Computed values

CuAl₃As₂Se₂ (P-4m2, #115) was studied in HSE06, where its volume equals 22.4 Å³ per atom. Within r²SCAN+D3(BJ), Zr₃S₃Se₂Te (P3m1, #156) (under biaxial strain of -0.8% in the (0001) plane) is found to have a lattice constant a of 3.720 Å, a lattice constant c of 18.47 Å, a density of 4.918 g/cm³, a mean distance to the nearest neighbour of 2.636 Å, a shortest distance from Se to its first shell of neighbours of 2.649 Å and a longest distance from Se to its first shell of neighbours of 2.693 Å. YAlGeO₅ (Pbam, #55) (under biaxial strain of +3% in the (010) plane) was studied in PET-OMat-S (machine-learned potential), where its volume equals 11.3 Å³ per atom. Within PBEsol, Ga₃AlN₄ (Cm, #8) is found to have a volume of 11.1 Å³ per atom. Within PBEsol0, Sc₂Y₂GaN₅ (R-3m, #166) (at the lattice parameters of Sc₂In₂GaN₅) is found to have a bulk modulus of 273 GPa. ZrTi7N4 (Amm2) was studied in PBEsol, where its volume equals 12.5 Å³ per atom. Within LDA, NbWMoTe₆ (P3m1, #156) is found to have a volume of 24.3 Å³ per atom. Within PBEsol, ZrAgPb (I4/mmm, #139) is found to have a computed band gap of 0.00 eV. Within HSE06, Ga₃B₃As₄Sb₂ (P3m1, #156) (remark: doubtful: it includes the strain energy of another functional's geometry) is found to have a formation energy of -0.03 eV per atom. MgBeZn₃Se₅ (Imm2, #44) was studied in PBEsol, where its computed band gap equals 1.77 eV. Within TPSS, KHgF₃ (Pm-3m, #221) is found to have a formation energy of -1.93 eV per atom. Mn₂FeNi₃ (P4/mmm, #123) was studied in LDA (remark: doubtful), where its volume equals 10.1 Å³ per atom. PuAu₅ (P6/mmm, #191) was studied in PBEsol, where its density of states within about 0.2 eV of the Fermi level equals 2.406 states/eV per atom, its spin polarisation near the Fermi level equals 85.35 %, its shear modulus (Hill average) equals 37.05 GPa, its Young's modulus (Hill average) equals 101.7 GPa, its elastic constant C11 equals 191.0 GPa and its elastic constant C12 equals 98.05 GPa. CsRbNaAs (P6₃mc, #186) (at p = 4 GPa) was studied in HSE06, where its lattice constant a equals 5.184 Å, its lattice constant c equals 10.94 Å, its density equals 4.126 g/cm³, its mean distance to the nearest neighbour equals 3.241 Å, its shortest distance from Rb to its first shell of neighbours equals 3.465 Å and its longest distance from Rb to its first shell of neighbours equals 3.694 Å. Within HSE06, Rh₂Pt₄In₇Sn (Pm, #6) (uniaxially strained by -0.8% along [100]) is found to have a computed band gap of 0.00 eV. Within MGGAC, BaAg₂C₂O₆ (P-3, #147) (at the lattice parameters of PbAg₂C₂O₆) (remark: doubtful) is found to have a hole mass (harmonic mean over directions) of 2.764 m_e.